Simulation summary

At the one-shot HSE06 on r2SCAN+rVV10 orbitals and geometries level, a free-standing (001) film of 6 cation layers cut from antipolar orthorhombic (Pbca) HfO2 (indexed on a 10.0 × 5.2 × 5.0 Å cell, at -3% biaxial strain, bare) (remark: this method missed its lab check; the k-mesh can miss a band edge) shows an ionisation energy (from the bulk band edge, mean of both faces) of 8.11 eV. According to r2SCAN+rVV10//rev-vdW-DF2, the reaction Ni(CH3N(CH3)CH2C(CH3)O)(dmap)* → Ni(dmap)* + CH3N(CH3)CH2C(CH3)O* on Ni-terminated δ-Ni2Si(100) (axes b < a < c) (dmap: 1-dimethylamino-2-propoxide) (remark: this method puts whole depositions too far uphill) has a reaction energy (each species adsorbed separately) of -0.56 eV. According to RPBE on r2SCAN geometries, a Mo substitutional in titanium (Ti) (P63/mmc) (remark: not checked against measurements) has a solution energy (against bulk Mo) of 0.54 eV. At the r2SCAN+rVV10 level, the etch step (*N)2(*NH)Si(NH2) + HF(g) + HF(g) → (*N)(*NH)SiF(NH2) + *NH + HF(g) (HF breaking the Si-N back bond (to *N), with a second HF as the proton's relay) on NH2/NH-terminated a-Si3N4 (4.3 NH2 nm⁻², 4.3 NH nm⁻²) (initial d(Si-N) = 1.71, 1.71, 1.81, 1.85 Å at the reacting Si, 1.81 Å bond broken, cell area 1.16 nm²) (remark: its edge-sharing tetrahedra may be unusually reactive; one patch of a glass that a learned potential made; one site of one small amorphous model; the surface is metastable, as it has a lower form) shows a highest occupied level of the slab (after the step, with any gaseous product gone, relative to vacuum) of -4.66 eV, a lowest unoccupied level of the slab (after the step, with any gaseous product gone, relative to vacuum) of -0.94 eV and a change in the cell's outward dipole (after the step, with any gaseous product gone, from the surface before the step) of -0.04 e Å. At the HSE06 (relaxed in HSE06) level, N on O's site in amorphous InGaZnO4 (cooled at 3 K/ps) (at an O site originally bonded to Zn at 1.96 Å, Ga at 2.02 Å, In at 2.19 Å, In at 2.26 Å) (remark: a learned potential made the glass; not checked against measurements, and a related check on crystals missed; one site in one model) shows a reaction energy of filling the O vacancy (negative if favourable) (from ½N2, charge 0 when empty and -1 when filled, Fermi level at the conduction band minimum) of -0.41 eV. According to HSE06 on r2SCAN geometries, an O atom (bonded to 1 In, 1 Ga and 2 Zn; 2.90 Å from the defect) at an O vacancy holding one H (charge -1; as H on metal; the missing O was bonded to 1 Ga and 2 Zn; nearest metals Ga at 1.8 Å, Zn at 2.0 Å, Zn at 2.6 Å, Zn at 3.2 Å and Zn at 3.7 Å) in amorphous indium gallium zinc oxide with an atomic ratio of In:Ga:Zn = 1:1:2 (remark: such values missed their lab check; a learned potential made the glass; it may ionize in a larger cell; metals trap two of the electrons, and in HSE06 such forms are almost never as stable as charge +1; includes a lasting rearrangement of the glass) has a quadrupole coupling C_Q of ¹⁷O of 2.37 MHz. According to binary-encounter-Bethe (BEB) theory on Hartree-Fock orbitals with an ωB97M-V threshold, gaseous ZrCl3(OPh) (name: trichloro(phenoxo)zirconium) (remark: not checked against measurements; Hartree-Fock's electronic state may differ from DFT's) has an electron-impact ionization rate coefficient (Maxwellian electrons, kT = 2 eV) of 5.6e-16 m³/s, an electron-impact ionization rate coefficient (Maxwellian electrons, kT = 3 eV) of 4.5e-15 m³/s, an electron-impact ionization rate coefficient (Maxwellian electrons, kT = 5 eV) of 3.1e-14 m³/s and an electron-impact ionization rate coefficient (Maxwellian electrons, kT = 10 eV) of 1.7e-13 m³/s. According to RPBE//rev-vdW-DF2, the conversion of ZnBr* + H* to Zn* + HBr* over the molybdenum (110) surface (remark: this method puts whole depositions too far uphill) has a reaction energy (each species adsorbed separately) of 1.96 eV. According to r2SCAN+rVV10 with its own Born charges and ε∞, rutile TiO2 with 1 Ti replaced by Hf in a supercell of 8 formula units (single-domain pseudomorphic (101) film on SnO2, P1 symmetry, referred to the ideal rutile axes, at constant strain and 0 K) (remark: this method missed its lab check; for one orientation of the dopants; the cell is polar, so this may be a frozen ferroelectric's response; undoped rutile TiO2 comes out much too soft) has a static permittivity along a of 94.1, a static permittivity along b of 98.4 and a static permittivity along c of 173. According to transition-state theory on PBEsol with r2SCAN+rVV10's prefactor, As_1 on clean InAs(110) (remark: the same calculation in r2SCAN+rVV10 missed its lab check on barriers; probably depends on the cell's size) has a rate per path of hopping in the easiest direction (25 °C) of 2e+07 s⁻¹, a rate per path of hopping in the easiest direction (100 °C) of 2.2e+08 s⁻¹, a rate per path of hopping in the easiest direction (250 °C) of 3.6e+09 s⁻¹ and a rate per path of hopping in the easiest direction (400 °C) of 1.7e+10 s⁻¹. At the harmonic transition-state theory on optB88-vdW//rev-vdW-DF2 level, (C5H5)Al(CH3CH(CH2)CH3)(a) → Al(CH3CH(CH2)CH3)(a) + C5H5(a) over Al/Rh-terminated RhAl(110) (remark: the same calculation in rev-vdW-DF2 missed its lab check on barriers) shows a log10 of the forward rate constant in s⁻¹ (200 °C) of 11.3, a log10 of the forward rate constant in s⁻¹ (300 °C) of 11.7, a log10 of the forward rate constant in s⁻¹ (400 °C) of 12.0 and a log10 of the backward rate constant in s⁻¹ (300 °C, per site at unit coverages) of 9.5. According to PBEsol on HSE06 geometries, a vacant Ga site adjacent to substitutional O on the N site in hexagonal gallium mononitride (charge +1, spin 3/2, about Cs symmetry, nucleus: Ga with 4 N at 1.93 to 1.94 Å, 1.94 Å from the atom with the most spin, mean of 2 alike) (remark: a state with opposed spins is lower; the ground state is unsure; the isotropic part lacks core polarization) has an isotropic ⁶⁹Ga hyperfine coupling a of -29.4 MHz and an axial ⁶⁹Ga hyperfine coupling b (A∥ = a + 2b) of 1.07 MHz.